Simulation summary

perovskite SmScO$_3$ was studied in DFT-PBEsol, where its PBEsol gap of the bands other than f, at the valence in the Hubbard-I limit equals 4.5 eV.